{"formula": "HfO2(-111) (monoclinic, hydroxylated, terminal OH 2.3/nm², bridging OH 2.3/nm²)", "case": "band of the Hf-Cl stretch of Cl bonded to Hf (one mode per cell) at the reacting site after the step O-H* + O-HfCl3* → (O)2HfCl2* + HCl (earlier: HfCl4 binds at O-H and loses Cl as HCl), supercell cross-section 1.3 nm²", "xc": "DFT-PBEsol", "remark": "not checked against measurements; the product may have lower forms", "infrared intensity (per cell, field normal to the surface) [km/mol]": 12}
{"formula": "bare (0001) surface of α-Al2O3", "case": "band of the antisymmetric Si-C stretch of CH3 bonded to Si (mixed with the rock of CH3 bonded to Si; one mode per cell) at the reacting site after the step SiMe3(NMe2) → SiMe3* + NMe2*, supercell cross-section 1.4 nm²", "xc": "DFT-PBEsol", "remark": "not checked against measurements; the product may have lower forms; rough, from few k-points", "infrared intensity (per cell, summed over both in-plane directions) [km/mol]": 25}
{"formula": "H/Si(110)", "case": "band of the Si-H stretch of SiH bonded to three Si (2 modes per cell) at the reacting site before the step H* + H* → H2(g) (at two bonded surface atoms (Si-H and Si-H)), supercell cross-section 1.3 nm²", "xc": "rev-vdW-DF2", "remark": "not checked against measurements", "infrared intensity (per cell, field normal to the surface) [km/mol]": 19}
{"formula": "(101)-oriented alpha-cristobalite SiO2 with 4.9 Q3 Si-OH surface sites per nm²", "case": "band of the Hf-O stretch of OH bonded to Hf (mixed with the motion of the slab's own bonds; the highest in wavenumber of 3 such; one mode per cell) at the reacting site before the step Hf-O-H* + SiCl4 → Hf-O-SiCl3* + HCl (earlier: HfCl4 binds at O-H and loses Cl as HCl, then H2O replaces the grafted group's Cl with OH, releasing HCl (three times)), supercell cross-section 1.6 nm²", "xc": "rev-vdW-DF2", "remark": "not checked against measurements; less sure, as it couples to atoms that were held", "infrared intensity (per cell, field normal to the surface) [km/mol]": 90}
{"formula": "β-phase Si3N4 (0001) surface with areal densities of 6.0 NH2/nm² and 6.0 NH/nm²", "case": "band of the N-H stretch of hydrogen-bonded NH2 bonded to two Si (the higher in wavenumber of 2 such; one mode per cell) at the reacting site after the step N-H* + MoCl5 → N-MoCl4* + HCl, supercell cross-section 1.5 nm²", "xc": "DFT-PBEsol", "remark": "not checked against measurements; the product may have lower forms", "infrared intensity (per cell, field normal to the surface) [km/mol]": 120}
{"formula": "Ge(110) covered with hydrogen except at the reacting site", "case": "band of the symmetric Ge-H stretch of GeH3 bonded to Ge (one mode per cell) at the reacting site after the step GeH4(g) → GeH3* + H* (at two bonded surface atoms (bare Ge and bare Ge)), supercell cross-section 1.4 nm²", "xc": "DFT-PBEsol", "remark": "not checked against measurements; the product may have lower forms", "infrared intensity (per cell, field normal to the surface) [km/mol]": 38}
{"formula": "clean Cu(111)", "case": "band of the skeletal bend at NH bonded to C and two Cu (mixed with the bend of NH bonded to C and two Cu; one mode per cell) at the reacting site after the step aniline → NHPh* + H* (aniline dissociates at a bond to H), supercell cross-section 0.9 nm²", "xc": "r2SCAN+rVV10", "remark": "not checked against measurements; the product may have lower forms", "infrared intensity (per cell, field normal to the surface) [km/mol]": 0.7}